DFT results

## orthorhombic Cs2PtSb2 in Cmcm, #63, temperature: 200
Boltzmann equation in PET-MAD, on a structure that the potential relaxed and DFT didn't results
off-diagonal share of the lattice thermal conductivity at 200 K in an MLIP-based BTE calculation: 16 %
four-phonon scattering fraction for heat-carrying phonons at 200 K (BTE, MLIP): 25 %
phonon mean-free-path at a normalised accumulated thermal conductivity of 0.5 at 200 K (Peierls–Boltzmann equation, ML interatomic potential): 6.9 nm